First-principles data

MgO₇P₂Sn (#2) was studied in r²SCAN, where its electrons per atom (filled shells, O 2p) equals 5.1 and its band centre from the valence band top (filled shells, O 2p) equals -4.51 eV.